DFT results

crystal  system  functional  remark  result
amorphous Al2O3 on an amorphous InGa3Zn2O8 substrate  Al atom (bonded to 4 O at 1.81 to 1.93 Å and 1 N at 1.84 Å; bonded to the added N; 3.4 Å into the amorphous Al2O3 from the interface) at an O vacancy with added N (charge 0; spin moment 1 μB; 5.2 Å into the amorphous Al2O3 from the interface) in a stack  PBEsol ΔSCF on HSE06 geometries  atoms' shifts narrowly missed their lab check; one small model of the interface; the mean of any spin-split line; includes a wider rearrangement of the stack; the frozen core made Al's shifts 12% off in test molecules  core-level Al 2p binding-energy shift (relative to the mean line inside the amorphous Al2O3 without the defect) -0.62 eV
amorphous Al2O3 on an amorphous InGaZnO4 substrate  Al atom (bonded to 5 O at 1.75 to 2.06 Å; 2.1 Å from the defect's centre; 5.1 Å into the amorphous Al2O3 from the interface) at an O vacancy (charge +2; 4.3 Å into the amorphous Al2O3 from the interface) in a stack  r2SCAN ΔSCF on HSE06 geometries  atoms' shifts narrowly missed their lab check; one small model of the interface; includes a wider rearrangement of the stack; the frozen core made Al's shifts 12% off in test molecules  core-level Al 2p binding-energy shift (relative to the same atom without the defect) 1.00 eV
amorphous ZrO2 on an amorphous Al2O3 substrate  Al atom (bonded to 4 O at 1.75 to 1.77 Å; 2.2 Å from the defect's centre; 3.2 Å into the amorphous Al2O3 from the interface) at an O vacancy (charge +2; 1.1 Å into the amorphous Al2O3 from the interface) in a stack  r2SCAN ΔSCF on HSE06 geometries  atoms' shifts narrowly missed their lab check; one small model of the interface; the frozen core made Al's shifts 12% off in test molecules  core-level Al 2p binding-energy shift (relative to the mean line inside the amorphous Al2O3 without the defect) 0.86 eV
corundum (Al2O3)  (La_Al–H_i) defect complex, charge +1, atom: Al with 6 O at 1.84 to 1.98 Å, 2.3 Å from the defect  PBEsol ΔSCF on r2SCAN geometries  such values missed their lab check, which had only other elements  core-level Al 2p binding-energy shift (relative to the perfect crystal) 0.55 eV